Computed values

compound	system	theory	remark	result
bcc W(100) surface with one S adatom per surface cell	surface unit cell of area 161 Å²	PBEsol + Boltzmann transport	the same calculation in r2SCAN missed its lab check; the bare face reconstructs in this cell	surface diffuseness 1 − p (0 = fully specular) 0.624; resistivity increase due to surface scattering times film thickness, per surface, for thick films 10.80 μΩ cm nm; diffuse electron scattering cross section per defect 23.3 Å²; increase in ρt over the clean surface, normalized to 1 defect per nm² 4.04 μΩ cm nm
initially clean Mo(100) after adsorption of 7.6 Cl atoms per nm²	removal of one surface atom as MoCl4(g), surface unit cell of 0.79 nm²	rev-vdW-DF2//r2SCAN+rVV10	not checked against measurements; an upper bound; r2SCAN+rVV10's magnetism here may be an artefact	energy cost of removal at the easiest site found, with any ligands abstracted from the surface 8.31 eV
second transition state in the aqueous cleavage of the Si-O bond of Si(OH)3-OB(OH)2 (a cluster model of borosilicate glass) by HF2⁻	3 further explicit waters, etchant at 1 mol/L, associative path; at this point: H transfer	B3LYP-D4/C-PCM	-	d(Si–O) for the bond to the leaving group 1.861 Å; magnitude of the unstable-mode frequency 434 cm⁻¹
PH3 adsorbed on fluorinated monoclinic ZrO2(-111), with 18.0 F per nm²	coverage 0.75 per nm², intact	r2SCAN+rVV10	the surface is metastable, as it has a lower form; a bond of the surface opens	shortest adsorbate–surface P–Zr distance 2.97 Å; largest change in P–H bond distance upon adsorption -0.013 Å
an O vacancy with added S near the interface of amorphous SiO2 on amorphous InGaZnO4	1.2 Å into the amorphous InGaZnO4 from interface 2	HSE06 hybrid DFT	one site in one model; includes a wider rearrangement of the stack; a lower structure may be missing; not checked against measurements	passivation reaction energy (negative if exothermic) exchanging atoms with orthorhombic S8 (Fermi level at mid-gap of amorphous InGaZnO4) -0.24 eV; energy of the passivation reaction with H2S that releases H2 (negative = exothermic), E_F at midgap of amorphous InGaZnO4 0.18 eV
a-SiO2 with an OH site density of 4.1 sites/nm²	tetrakis(dimethylamido)hafnium adsorbed on a full inhibitor layer of benzotriazole (bound by benzotriazole + OH* → C6H4N3* + H2O; 2.1 per nm²), less one molecule per cell,, 1.45 nm² surface unit cell	transition-state theory on optB88-vdW//r2SCAN+rVV10	not checked against measurements; one patch of a glass that a learned potential made; the reference layer relaxed to a lower form; the slab has a lower form; with estimated vibrations	E_a(molecular desorption, 250 °C) in the Arrhenius rate law 1.09 eV; log10 of the molecular desorption rate constant in s⁻¹ at 150 °C 7.8; log10 of the molecular desorption rate constant in s⁻¹ at 250 °C 10.3; log10 of the molecular desorption rate constant in s⁻¹ at 350 °C 12.0
aqueous H2O2 oxidation of the Ge–H bond in the SiGe model cluster Ge(SiH3)F2–H	stepwise oxidative pathway, 1 M etchant, 3 added explicit waters	ωB97M-V/SMD//B3LYP-D4	this method missed its lab check; the change with temperature is unreliable; probably too high, as this functional overestimates saddles with a long O-O bond; ωB97M-V's barriers for Ge and SiGe are far above those from measured etch rates	Δ‡G at 80 °C (greatest increase from the reactants or any preceding local minimum) 141.7 kJ/mol; lg(k/s⁻¹) per bond from Eyring theory at 80 °C and c(etchant) = 1 mol/L -8.1
amorphous Si3N4 with 4.3 NH2 and 4.3 NH per nm²	H2O adsorbed on a full inhibitor layer of pivalic acid (bound by tBuCOOH + NH2* → C5H9O2* + NH3; 3.4 per nm²), 1.16 nm² cell	transition-state theory on r2SCAN+rVV10	this method missed its lab check on layers' densities and losses; one patch of a glass that a learned potential made; the slab has a lower form	E_a(molecular desorption, 250 °C) in the Arrhenius rate law 0.35 eV; log10 of the pre-exponential factor for molecular desorption in s⁻¹ at 250 °C 16.2; log10 of the molecular desorption rate constant in s⁻¹ at 150 °C 12.0; log10 of the molecular desorption rate constant in s⁻¹ at 250 °C 12.8
4H-SiC	Si monovacancy next to a Cl substitutional on C (V_{Si}–Cl_{C}), 4H polytype, charge +2, spin 3/2, on the hexagonal site of Si and the quasi-cubic site of C, about Cs symmetry, nucleus: C with 4 Si at 1.88 to 1.89 Å, 2.9 Å from the atom with the most spin, mean of 3 alike	r2SCAN on HSE06 geometries	a state with opposed spins is lower; the ground state is unsure	atomic spin population (Voronoi partitioning) 0.044 electrons
a-InGaZnO4 (cooling rate 3 K/ps)	O atom (bonded to 2 In and 2 Ga; 3.70 Å from the defect) at an O vacancy (charge 0; the missing O was bonded to 3 Ga; nearest metals Ga at 1.7 Å, Ga at 1.9 Å, Ga at 2.4 Å, Ga at 2.8 Å and Zn at 3.3 Å)	r2SCAN meta-GGA	such values missed their lab check; a learned potential made the glass	¹⁷O QCC (C_Q) 3.13 MHz; electric-field-gradient (EFG) asymmetry η 0.39
Sn silicate Sn-O bond cleavage by HCl (Sn(OH)3-OSi(OH)3 cluster, water as solvent)	3 additional explicit water molecules, 1 M preassociated etchant, incoming ligand binds to the metal first	PBE0-D3(BJ)/SMD//B3LYP-D4	this method missed its lab check; includes the metal's uptake of water; the metal may hold too few waters; forms with a further bridge, which can be much lower, were left out	Gibbs free energy of the product complex relative to the separated reactants at 25 °C -59.5 kJ/mol
4-formula-unit SrTiO3 perovskite supercell with 3 Ba substituted for Sr	lowest arrangement found, (110) film at +2% biaxial strain, space group Pm, pseudocubic axes a ≤ b, single domain at 0 K and fixed strain	DFT-LDA	the same calculation in r2SCAN+rVV10 missed its lab check; for one orientation of the dopants; seems to include a switch that may be irreversible; the cell is polar, so this may be a frozen ferroelectric's response; omits the quantum motion that keeps real SrTiO3 non-polar	effective out-of-plane k value over ±1 MV/cm 302; electric-field-induced polarisation normal to the film plane at 1 MV/cm 26.67 μC cm⁻²; electrostatic energy density stored at 1 MV/cm along the film normal 10.85 J/cm³